Simulation summary

At the OFR2 level, the Ta-Al-Ir compound TaAlIr3 [Cmcm] shows a formation energy of -0.6 eV/atom.